PET-OMat-S (machine-learned potential) predicts that the (010) face of ordered GeS0.5Te0.5 (space group Cm) (6.0-Å-thick slab) has a surface energy of 0.32 J m-2.